Relaxed structures from a DFT study of the Ga vacancy at the As core of the Frank partial of vacancy type in GaAs (F-43m)

They can include metastable forms and reference structures, such as a clean host or a free molecule. Learned potentials proposed many of the starting structures, and made any amorphous part.

The defect in the dipole's cell (As308Ga307, charge -1), relaxed in r2SCAN:
615
Lattice="21.3215 -21.2769 -1.8854 20.0624 21.2769 1.9412 0 0 16.0337" pbc="T T T"
Ga 10.353 -3.388 -0.082
As 23.979 -11.881 0.042
Ga 26.3 -11.053 0.023
As 26.299 -8.592 0.025
Ga 21.703 -7.755 0.045
Ga 28.54 -7.614 -0.012
As 33.076 -7.459 0.02
Ga 7.902 -6.578 0.027
Ga 35.275 -6.263 0.041
As 21.708 -5.31 0.049
As 28.516 -5.207 0.01
Ga 24.009 -4.551 0.034
As 7.993 -4.106 0.005
Ga 30.558 -3.879 0.021
As 35.283 -3.735 0.04
Ga 3.361 -2.962 0.016
Ga 37.641 -2.851 0.045
As 24.096 -2.116 0.037
Ga 29.537 -1.701 0.025
Ga 26.36 -1.233 0.012
As 3.503 -0.476 0.029
As 37.711 -0.355 0.038
As 19.113 -18.343 0.083
Ga 21.504 -17.583 0.086
As 21.593 -15.12 0.064
Ga 23.953 -14.345 0.052
Ga 16.951 -14.096 0.066
As 17.006 -11.631 0.059
Ga 19.352 -10.944 0.055
Ga 12.435 -10.378 0.066
As 19.381 -8.494 0.055
As 12.449 -7.926 0.075
Ga 14.806 -7.32 0.058
As 14.808 -4.889 0.059
Ga 17.155 -4.296 0.069
As 17.186 -1.879 0.101
Ga 19.502 -1.177 0.076
Ga 14.788 2.095 0.358
As 12.456 1.718 1.455
As 13.594 -1.499 1.922
As 7.389 6.185 1.945
Ga 9.584 7.466 1.916
As 9.575 9.962 1.875
As 16.297 11.011 1.944
Ga 11.687 11.324 1.91
As 18.636 14.315 1.946
As 21.048 17.56 1.947
Ga 27.481 -14.308 2.041
As 27.491 -11.797 2.033
Ga 22.821 -11.048 2.047
Ga 29.697 -10.612 1.975
As 22.846 -8.59 2.046
As 29.764 -8.149 2.008
Ga 25.157 -7.773 2.032
As 8.982 -7.542 2.033
Ga 11.328 -6.896 2.037
Ga 31.894 -6.774 2.021
As 25.155 -5.321 2.036
As 11.35 -4.414 2.019
Ga 27.413 -4.394 2.018
As 31.89 -4.265 2.029
As 4.525 -3.828 2.015
Ga 6.922 -3.149 2.005
Ga 34.057 -2.931 2.036
As 27.727 -1.961 2.022
Ga 22.98 -1.254 2.044
As 7.196 -0.634 1.994
As 34.065 -0.304 2.031
Ga 4.839 0.311 2.005
Ga 38.955 0.454 2.04
Ga 31.872 0.994 2.022
As 22.979 1.175 2.041
Ga 25.288 1.948 2.026
As 4.987 2.814 1.995
As 32.157 3.477 2.013
Ga 7.391 3.634 1.98
As 11.838 4.046 2.016
Ga 34.543 4.035 2.014
As 25.3 4.356 2.018
Ga 27.645 4.929 2.014
Ga 20.812 5.304 2.032
As 34.656 6.521 2.002
As 27.729 7.362 1.997
As 14.023 7.645 1.956
As 20.858 7.744 1.98
Ga 30.107 7.873 1.998
Ga 23.171 8.487 1.986
Ga 16.285 8.562 1.959
As 30.132 10.329 1.988
As 23.204 10.932 1.971
Ga 25.546 11.627 1.977
Ga 18.605 11.856 1.956
As 25.595 14.077 1.964
Ga 20.978 15.099 1.955
As 22.699 -18.409 2.095
Ga 17.941 -17.489 2.084
As 25.133 -15.152 2.062
As 18.067 -15.011 2.069
Ga 20.429 -14.278 2.067
As 20.484 -11.815 2.057
As 13.551 -11.328 2.055
Ga 15.901 -10.7 2.059
As 15.921 -8.251 2.055
Ga 18.267 -7.609 2.059
As 18.286 -5.175 2.062
Ga 20.599 -4.454 2.055
Ga 13.742 -3.898 2.071
As 20.673 -2.017 2.057
Ga 15.982 -1.1 2.125
As 16.231 1.305 2.149
Ga 18.489 2.095 2.078
As 18.519 4.527 2.062
Ga 13.992 5.245 2.056
As 10.868 6.767 3.834
As 12.759 1.546 3.92
Ga 12.779 8.277 3.932
As 12.891 10.72 3.924
Ga 15.125 11.777 3.943
As 15.151 14.256 3.935
Ga 17.47 15.132 3.945
As 17.506 17.601 3.938
Ga 19.877 18.399 3.945
As 19.972 20.876 3.936
Ga 26.285 -11.046 4.034
Ga 12.443 -10.375 4.042
As 26.29 -8.585 4.04
As 12.453 -7.922 4.016
Ga 28.524 -7.59 4.019
As 33.07 -7.432 4.037
Ga 7.869 -6.639 4.037
Ga 35.278 -6.251 4.047
As 28.505 -5.189 4.031
Ga 24.013 -4.55 4.043
As 7.911 -4.173 4.034
Ga 30.556 -3.877 4.034
As 35.282 -3.727 4.041
Ga 3.369 -2.956 4.009
As 24.102 -2.115 4.048
Ga 29.537 -1.698 4.01
Ga 26.365 -1.233 4.038
As 3.507 -0.471 3.981
As 37.71 -0.351 4.042
Ga 1.17 0.395 3.982
As 30.53 0.499 4.031
Ga 35.36 0.518 4.027
As 26.394 1.148 4.041
As 8.568 2.653 4.031
As 35.619 3.049 4.022
Ga 3.779 3.647 3.987
As 28.736 4.118 4.036
As 21.915 4.451 4.036
Ga 31.124 4.483 4.029
Ga 24.222 5.194 4.038
As 31.214 6.94 4.007
Ga 33.578 7.49 4.007
As 24.278 7.625 3.993
As 17.46 7.794 3.964
Ga 26.618 8.286 3.978
Ga 19.754 8.591 3.98
As 26.655 10.72 3.974
As 19.761 11.04 3.963
Ga 29.029 11.274 3.984
Ga 22.087 11.803 3.97
As 22.133 14.258 3.959
Ga 24.489 14.978 3.967
As 19.112 -18.344 4.091
Ga 21.503 -17.586 4.095
As 21.586 -15.122 4.075
Ga 23.943 -14.347 4.064
Ga 16.947 -14.102 4.07
As 23.969 -11.882 4.054
As 17.003 -11.638 4.059
Ga 19.35 -10.948 4.061
As 19.382 -8.499 4.058
Ga 21.704 -7.757 4.051
Ga 14.815 -7.341 4.06
As 21.713 -5.312 4.054
As 14.836 -4.905 4.053
Ga 17.188 -4.322 4.08
Ga 10.284 -3.655 4.13
Ga 37.642 -2.847 4.052
As 17.245 -1.904 4.072
Ga 19.553 -1.174 4.062
Ga 12.779 -0.872 4.143
Ga 8.304 0.101 4.12
As 19.562 1.26 4.096
Ga 21.859 2.015 4.05
Ga 15.108 2.129 4.123
As 15.113 4.527 4.092
Ga 17.393 5.364 4.058
Ga 10.97 3.415 4.249
As 10.386 -1.249 4.8
Ga 28.609 1.828 4.794
Ga 9.555 7.553 5.679
As 7.404 6.188 5.915
As 14.11 7.667 5.896
As 9.549 10.023 5.872
As 16.32 11.032 5.949
Ga 11.68 11.361 5.908
As 21.055 17.566 5.949
Ga 27.494 -14.319 6.024
As 27.484 -11.806 6.036
Ga 29.683 -10.615 5.989
As 29.762 -8.152 6.026
Ga 25.152 -7.766 6.045
As 8.978 -7.579 6.044
Ga 31.889 -6.765 6.041
As 25.154 -5.315 6.049
Ga 27.413 -4.387 6.042
As 31.885 -4.254 6.046
As 4.47 -3.861 6.024
Ga 6.841 -3.198 6.029
Ga 34.071 -2.945 6.048
As 27.746 -1.956 6.041
As 6.921 -0.671 6.023
As 34.125 -0.333 6.04
Ga 4.676 0.331 6.011
Ga 38.96 0.452 6.048
Ga 31.931 0.874 6.032
Ga 25.221 1.911 6.038
As 4.991 2.82 6.002
As 32.154 3.413 6.021
Ga 7.428 3.624 6.008
Ga 34.527 4.025 6.024
As 25.343 4.341 6.023
Ga 27.672 5.065 6.018
Ga 20.807 5.295 6.037
As 34.651 6.512 6.014
As 27.715 7.462 6.002
As 20.861 7.736 5.991
Ga 30.111 7.892 6.003
Ga 23.174 8.481 5.995
Ga 16.351 8.589 5.967
As 30.139 10.344 5.992
As 23.194 10.922 5.979
Ga 25.539 11.586 5.985
Ga 18.624 11.871 5.964
As 25.569 14.037 5.975
As 18.645 14.326 5.952
Ga 20.987 15.106 5.959
As 22.699 -18.412 6.104
Ga 17.937 -17.489 6.09
As 25.138 -15.155 6.068
As 18.062 -15.01 6.077
Ga 20.423 -14.278 6.075
As 20.48 -11.815 6.066
As 13.539 -11.311 6.061
Ga 22.815 -11.046 6.056
Ga 15.901 -10.723 6.063
As 22.843 -8.587 6.056
As 15.926 -8.28 6.053
Ga 18.271 -7.632 6.067
Ga 11.367 -7.101 6.056
As 18.298 -5.2 6.073
As 11.42 -4.679 6.052
Ga 20.608 -4.466 6.064
Ga 13.769 -4.059 6.093
As 20.669 -2.031 6.069
Ga 22.977 -1.265 6.056
Ga 16.218 -1.07 6.11
As 22.944 1.164 6.054
Ga 18.438 2.103 6.107
As 18.504 4.533 6.063
Ga 14.001 5.272 6.112
As 13.873 -1.622 6.172
As 16.122 1.342 6.185
As 11.61 4.646 6.47
As 10.335 -1.253 7.325
Ga 28.609 1.831 7.268
As 10.855 6.878 7.606
Ga 12.922 8.276 7.879
As 12.895 10.715 7.907
Ga 15.137 11.781 7.945
As 15.152 14.26 7.94
As 17.51 17.605 7.945
As 19.993 20.88 7.941
Ga 26.282 -11.046 8.037
As 26.288 -8.586 8.047
Ga 28.526 -7.6 8.037
As 33.076 -7.465 8.036
Ga 7.867 -6.657 8.045
As 28.506 -5.197 8.05
As 7.907 -4.192 8.03
Ga 10.281 -3.682 7.968
Ga 3.357 -2.97 8.03
Ga 26.366 -1.227 8.036
As 3.493 -0.483 8.034
Ga 8.255 0.08 7.958
Ga 1.161 0.392 8.018
As 30.53 0.501 8.031
As 26.397 1.153 8.035
As 35.617 3.045 8.029
Ga 3.781 3.644 7.994
As 28.735 4.126 8.005
As 21.921 4.446 8.036
Ga 31.125 4.483 8.01
Ga 24.225 5.189 8.01
As 31.213 6.941 8.007
Ga 33.574 7.501 8.012
As 24.272 7.619 8.006
As 17.465 7.783 7.985
Ga 26.612 8.272 8.025
Ga 19.758 8.582 7.994
As 26.642 10.703 8.001
As 19.757 11.031 7.974
Ga 29.016 11.246 7.997
Ga 22.082 11.789 7.982
As 22.115 14.243 7.969
Ga 24.466 14.948 7.973
Ga 17.475 15.135 7.953
Ga 19.885 18.402 7.951
As 19.106 -18.344 8.096
Ga 21.494 -17.583 8.097
As 21.584 -15.12 8.079
Ga 23.942 -14.343 8.066
Ga 16.949 -14.101 8.082
As 23.966 -11.879 8.06
As 17.004 -11.638 8.072
Ga 19.351 -10.952 8.073
Ga 12.434 -10.406 8.082
As 19.384 -8.504 8.073
As 12.451 -7.956 8.092
Ga 21.705 -7.759 8.064
Ga 14.824 -7.412 8.068
Ga 35.279 -6.264 8.06
As 21.715 -5.314 8.068
As 14.86 -4.988 8.073
Ga 24.014 -4.55 8.057
Ga 17.202 -4.35 8.086
Ga 30.553 -3.877 8.055
As 35.283 -3.737 8.057
Ga 37.641 -2.852 8.062
As 24.106 -2.114 8.059
As 17.267 -1.93 8.119
Ga 29.536 -1.697 8.05
Ga 19.575 -1.188 8.093
Ga 12.639 -0.763 8.105
As 37.707 -0.355 8.053
Ga 35.357 0.515 8.052
As 19.588 1.246 8.082
Ga 21.878 2.01 8.069
As 8.563 2.617 8.053
As 15.105 4.532 8.13
Ga 17.403 5.35 8.075
Ga 15.037 2.138 8.241
Ga 10.941 3.383 8.464
As 12.679 1.592 8.91
Ga 9.54 7.37 9.71
As 9.589 9.904 9.81
As 7.375 6.11 9.904
As 14.093 7.665 9.924
Ga 11.69 11.315 9.908
Ga 27.491 -14.315 10.022
As 27.491 -11.814 10.028
Ga 29.731 -10.708 9.973
As 29.785 -8.222 10.014
Ga 31.897 -6.802 10.043
As 31.894 -4.285 10.05
As 4.493 -3.857 10.035
Ga 6.884 -3.213 10.048
As 7.129 -0.71 10.04
As 34.064 -0.308 10.049
Ga 4.795 0.286 10.02
Ga 31.871 0.993 10.041
As 4.976 2.789 10.011
Ga 7.395 3.536 10.04
As 32.155 3.476 10.031
Ga 34.541 4.034 10.031
As 25.3 4.356 10.034
Ga 27.645 4.925 10.031
Ga 20.825 5.296 10.04
As 34.653 6.52 10.019
As 27.724 7.357 10.015
As 20.852 7.736 10.01
Ga 30.104 7.863 10.015
Ga 23.165 8.474 10.01
Ga 16.344 8.582 9.98
As 30.127 10.317 10.004
As 23.19 10.916 9.992
As 16.313 11.025 9.958
Ga 25.53 11.596 9.996
Ga 18.619 11.863 9.974
As 25.562 14.04 9.983
As 18.64 14.319 9.962
Ga 20.981 15.098 9.972
As 21.045 17.558 9.962
As 22.68 -18.414 10.103
Ga 17.94 -17.489 10.101
As 25.137 -15.159 10.06
As 18.065 -15.011 10.089
Ga 20.429 -14.28 10.087
As 20.481 -11.817 10.08
As 13.549 -11.336 10.08
Ga 22.817 -11.049 10.069
Ga 15.905 -10.726 10.081
As 22.842 -8.591 10.069
As 15.93 -8.283 10.083
Ga 25.151 -7.772 10.056
As 8.963 -7.575 10.059
Ga 18.274 -7.63 10.081
Ga 11.316 -6.973 10.071
As 25.151 -5.32 10.062
As 18.303 -5.196 10.091
As 11.324 -4.496 10.079
Ga 20.612 -4.462 10.077
Ga 27.407 -4.387 10.053
Ga 13.737 -4.146 10.07
Ga 34.058 -2.939 10.055
As 20.691 -2.025 10.093
As 27.721 -1.956 10.055
As 13.71 -1.743 10.092
Ga 22.993 -1.256 10.07
Ga 16.088 -1.109 10.098
Ga 38.948 0.452 10.055
As 22.984 1.173 10.079
As 16.245 1.294 10.146
Ga 25.291 1.949 10.054
Ga 18.518 2.083 10.095
As 18.534 4.516 10.061
Ga 13.992 5.274 10.16
As 11.579 4.729 10.586
As 12.716 1.467 11.393
As 10.836 6.865 11.687
Ga 12.899 8.266 11.916
As 12.888 10.702 11.929
As 19.963 20.871 11.947
Ga 26.3 -11.058 12.047
Ga 28.544 -7.628 12.025
As 28.519 -5.218 12.04
Ga 30.557 -3.883 12.049
Ga 3.352 -2.974 12.035
Ga 29.537 -1.705 12.023
As 3.48 -0.491 11.998
Ga 1.153 0.388 11.995
As 30.531 0.494 12.049
Ga 35.359 0.515 12.044
As 35.618 3.047 12.04
Ga 3.752 3.639 11.994
Ga 31.122 4.48 12.048
As 31.212 6.936 12.026
Ga 33.576 7.483 12.028
As 24.271 7.615 12.017
As 17.439 7.772 12.003
Ga 26.611 8.271 11.999
Ga 19.736 8.578 12.013
As 26.643 10.703 11.995
As 19.748 11.026 11.986
Ga 29.019 11.246 12.006
Ga 15.131 11.763 11.961
Ga 22.074 11.787 11.993
As 15.149 14.242 11.952
As 22.116 14.242 11.979
Ga 24.47 14.951 11.989
Ga 17.468 15.123 11.965
As 17.502 17.593 11.955
Ga 19.872 18.393 11.962
As 19.112 -18.345 12.108
Ga 21.502 -17.587 12.112
As 21.596 -15.123 12.09
Ga 23.96 -14.351 12.079
Ga 16.947 -14.103 12.093
As 23.979 -11.886 12.067
As 17.002 -11.639 12.09
Ga 19.349 -10.95 12.085
Ga 12.438 -10.381 12.069
As 26.298 -8.597 12.051
As 19.38 -8.501 12.088
As 12.45 -7.931 12.06
Ga 21.701 -7.758 12.075
As 33.076 -7.477 12.05
Ga 14.818 -7.373 12.086
Ga 7.863 -6.646 12.066
Ga 35.276 -6.27 12.066
As 21.708 -5.314 12.084
As 14.842 -4.949 12.096
Ga 24.007 -4.552 12.067
Ga 17.181 -4.324 12.086
As 7.903 -4.184 12.07
As 35.282 -3.741 12.057
Ga 37.64 -2.854 12.07
As 24.095 -2.117 12.079
As 17.225 -1.905 12.106
Ga 19.535 -1.177 12.08
Ga 26.356 -1.232 12.065
As 37.709 -0.356 12.06
Ga 8.254 0.058 12.137
As 26.392 1.148 12.067
As 19.522 1.256 12.14
Ga 21.829 2.008 12.08
Ga 15.023 2.098 12.082
As 8.55 2.578 12.066
As 28.733 4.114 12.055
As 21.912 4.443 12.05
As 15.173 4.495 12.1
Ga 24.218 5.185 12.055
Ga 17.433 5.34 12.067
Ga 10.27 -3.639 12.193
Ga 12.735 -0.871 12.18
Ga 11.023 3.072 12.277
As 10.336 -1.222 12.793
Ga 28.61 1.823 12.813
Ga 9.541 7.317 13.843
As 9.609 9.857 13.839
As 7.341 6.128 13.906
As 13.984 7.491 13.948
Ga 11.693 11.299 13.94
As 27.503 -11.817 14.047
Ga 29.74 -10.703 13.989
As 29.79 -8.216 14.017
Ga 31.895 -6.788 14.048
Ga 27.417 -4.397 14.044
As 4.473 -3.858 14.045
Ga 4.661 0.316 14.02
Ga 31.932 0.872 14.049
As 4.934 2.804 13.997
As 32.154 3.412 14.04
Ga 7.347 3.577 14.024
Ga 34.528 4.024 14.043
As 25.335 4.338 14.045
Ga 27.667 5.059 14.038
As 34.651 6.511 14.035
As 27.713 7.455 14.022
As 20.847 7.722 14.016
Ga 30.109 7.887 14.024
Ga 16.24 8.496 13.996
Ga 23.161 8.473 14.017
As 30.135 10.338 14.016
As 23.187 10.913 14
As 16.277 10.964 13.972
Ga 25.532 11.579 14.005
Ga 18.587 11.832 13.985
As 25.562 14.029 13.996
As 18.625 14.296 13.972
Ga 20.968 15.086 13.98
As 21.039 17.548 13.968
As 22.696 -18.411 14.121
Ga 17.942 -17.489 14.11
As 25.152 -15.156 14.086
As 18.068 -15.01 14.097
Ga 20.431 -14.279 14.093
Ga 27.515 -14.321 14.07
As 20.487 -11.815 14.086
As 13.539 -11.308 14.086
Ga 22.824 -11.05 14.074
Ga 15.897 -10.709 14.092
As 22.847 -8.591 14.074
As 15.917 -8.264 14.098
Ga 25.158 -7.775 14.058
As 8.982 -7.565 14.069
Ga 18.26 -7.613 14.089
Ga 11.36 -7.045 14.087
As 25.157 -5.323 14.064
As 18.275 -5.179 14.101
As 11.426 -4.627 14.099
Ga 20.587 -4.458 14.085
As 31.893 -4.272 14.053
Ga 13.761 -3.919 14.061
Ga 6.843 -3.166 14.065
Ga 34.073 -2.952 14.062
As 20.638 -2.023 14.098
As 27.744 -1.965 14.05
Ga 22.95 -1.265 14.077
Ga 16.045 -1.097 14.1
As 6.904 -0.652 14.067
As 34.125 -0.337 14.057
Ga 38.962 0.45 14.066
As 22.928 1.164 14.076
Ga 25.208 1.909 14.058
Ga 18.291 2.079 14.129
As 18.51 4.508 14.079
Ga 13.887 5.034 14.089
Ga 20.804 5.277 14.055
As 15.944 1.33 14.228
As 13.704 -1.525 14.309
As 12.161 3.31 14.373
As 10.636 -0.95 15.297
Ga 28.61 1.828 15.286
Ga 8.43 0.072 15.91
Ga 10.624 4.288 15.944
As 10.691 6.799 15.882
Ga 12.818 8.158 15.947
As 12.871 10.635 15.948
Ga 1.17 0.391 16.041
As 30.53 0.497 16.048
As 26.396 1.148 16.046
As 8.549 2.783 16.019
As 35.621 3.046 16.047
Ga 3.775 3.643 16.013
As 28.735 4.123 16.024
Ga 31.124 4.483 16.027
Ga 24.216 5.188 16.032
As 31.214 6.941 16.026
Ga 33.574 7.504 16.032
As 24.274 7.618 16.022
As 17.423 7.758 16.004
Ga 26.613 8.275 16.042
Ga 19.721 8.572 16.008
As 26.645 10.708 16.02
As 19.744 11.021 15.991
Ga 29.017 11.259 16.018
Ga 15.102 11.742 15.967
Ga 22.071 11.785 16
As 15.14 14.233 15.96
As 22.112 14.239 15.988
Ga 24.464 14.955 15.994
Ga 17.461 15.12 15.972
As 17.504 17.594 15.963
Ga 19.879 18.396 15.971
As 19.993 20.875 15.963
Ga 35.361 0.515 16.068
As 19.532 1.258 16.083
Ga 21.833 2.011 16.076
As 21.91 4.446 16.062
As 15.136 4.482 16.112
Ga 17.402 5.321 16.085
